Simulation summary

[CCSD(T)//PBE0-D3(BJ)] gas-phase reaction WEtCl5 → WCl5 + Et (remark: spin-orbit coupling is treated only roughly): BDE at 298 K = 93.9 kJ/mol
[ωB97M(2)//PBE0-D3(BJ)] gas-phase reaction Y(triaz)3 → Y(triaz)2 + triaz, triaz: 1,3-diisopropyltriazenido (remark: not checked against measurements; the functionals disagree widely): BDE at 298 K = 505.6 kJ/mol
[ωB97M-V//PBE0-D3(BJ)] gas-phase reaction HfCp2Me2 → HfCpMe2 + Cp (remark: not checked against measurements): BDE at 298 K = 441.5 kJ/mol, reaction Gibbs energy, ΔrG, at T = 298 K and p = 1 bar = 369 kJ/mol, reaction Gibbs energy, ΔrG, at T = 500 K and p = 1 bar = 322 kJ/mol, reaction Gibbs energy, ΔrG, at T = 700 K and p = 1 bar = 277 kJ/mol
[r2SCAN-D4//PBE0-D3(BJ)] the gas-phase reaction InCl2(NHEt) → InCl2 + NHEt (remark: not checked against measurements): BDE at 298 K = 233.3 kJ/mol
[ωB97M(2)//PBE0-D3(BJ)] gas-phase reaction ScCp2(OEt) → ScCp2 + OEt (remark: not checked against measurements): BDE at 298 K = 451.5 kJ/mol
[ωB97M(2)//PBE0-D3(BJ)] the gas-phase reaction BH2(NH2) → BH2 + NH2 (remark: not checked against measurements): BDE at 298 K = 598.0 kJ/mol
[r2SCAN-D4//PBE0-D3(BJ)] gas-phase reaction SnF4(AsH3) → SnF4 + AsH3 (remark: not checked against measurements): BDE at 298 K = 45.6 kJ/mol
[CCSD(T)//PBE0-D3(BJ)] the gas-phase reaction In(hfac) → In + hfac, hfac: hexafluoroacetylacetonato (remark: not checked against measurements; spin-orbit coupling is treated only roughly): BDE at 298 K = 409.2 kJ/mol